Calculated properties

[DFT-PBEsol] C1 N5 Nb6 (R32, no. 155): DOS within ~0.4 eV of EF = 0.322 states/eV per atom, G_Hill = 202.7 GPa, Hill-averaged Young's modulus = 504.5 GPa, second-order elastic constant C11 = 557.0 GPa, second-order elastic constant C12 = 242.7 GPa, second-order elastic constant C13 = 141.6 GPa
[HSE03+SOC] N6 Ti1 Zr5 (P4/mmm, no. 123): DOS within ~0.4 eV of EF = 0.312 states/eV per atom
[DFT-PBEsol] As4 B3 Ga3 Sb2 (P3m1, no. 156), on the lattice of Al3B3As4Sb2: DOS within ~0.4 eV of EF = 0.143 states/eV per atom
[HSEsol] Cu2 Ta1 (I4/mmm, no. 139): DOS within ~0.4 eV of EF = 0.582 states/eV per atom, maximum phonon frequency at Γ (simulation cell) = 228.0 cm⁻¹
[HISS] Ag1 Pd1 Zr1 (I4mm, no. 107): DOS within ~0.4 eV of EF = 0.303 states/eV per atom
[SG4] Ir2 Sc3 Tl1 (P4/mmm, no. 123): DOS within ~0.4 eV of EF = 0.486 states/eV per atom
[HISS] ordered Ba0.5Sr0.5Rh2GeAs (Amm2, no. 38): DOS within ~0.4 eV of EF = 0.250 states/eV per atom
[DFT-HSE06] C4 Cr3 Mo2 Nb2 V1 (I4mm, no. 107): DOS within ~0.4 eV of EF = 0.471 states/eV per atom, alloy formation enthalpy from the P4mm parent compounds NbMoCr2C2 and NbMoV2C2 = -19.78 meV atom⁻¹
[AM05] C1 Hf1 N2 Ti6 Zr2 (Cm, no. 8): DOS within ~0.4 eV of EF = 0.695 states/eV per atom, alloy formation enthalpy from the C2/m parent compounds Zr3Ti6CN2 and Hf3Ti6CN2 = -0.194 meV atom⁻¹
[HSE03] As1 Ga2 In2 N1 P2 (Pmm2, no. 25): DOS within ~0.4 eV of EF = 0.021 states/eV per atom, alloy formation enthalpy from the Pmm2 parent compounds In4NP2As and Ga4NP2As = 47.39 meV atom⁻¹
[DFT-r2SCAN] Cu1 Mn1 Ni2 (C2/c, no. 15) (remark: not the ground state): DOS within ~0.4 eV of EF = 0.691 states/eV per atom, spin polarisation near the Fermi level = -49.79 %, maximum phonon frequency at Γ (simulation cell) = 297.1 cm⁻¹, largest atomic spin magnetic moment = 3.732 Bohr magnetons
[r2SCAN+SOC] ordered TiNbSe0.75S0.25 (I4mm, no. 107): DOS within ~0.4 eV of EF = 0.600 states/eV per atom
[HSE03] Nb1 Ni2 V1 (Imma, no. 74): DOS within ~0.4 eV of EF = 0.610 states/eV per atom, G_Hill = 70.28 GPa, Hill-averaged Young's modulus = 189.9 GPa, maximum phonon frequency at Γ (simulation cell) = 289.0 cm⁻¹, alloy formation enthalpy from the P4/nmm parent compounds NbNi and VNi = 40.89 meV atom⁻¹, Voigt-Reuss-Hill Poisson ratio ν_VRH = 0.351
[DFT-HSE06] Au1 Ni4 (C2/m, no. 12) (remark: doubtful: the cell isn't fully relaxed): DOS within ~0.4 eV of EF = 0.360 states/eV per atom, spin polarisation near the Fermi level = -40.53 %, largest atomic spin magnetic moment = 0.983 Bohr magnetons
[r2SCAN+rVV10] SnPb2GeSe8 (P2/m): DOS within ~0.4 eV of EF = 0.390 states/eV per atom, maximum phonon frequency at Γ (simulation cell) = 225.5 cm⁻¹
[DFT (LDA)] ordered Sr0.5Ca0.5Mn2P2 (Cmmm, no. 65): DOS within ~0.4 eV of EF = 0.859 states/eV per atom, spin polarisation near the Fermi level = -28.95 %, largest atomic spin magnetic moment = 1.012 Bohr magnetons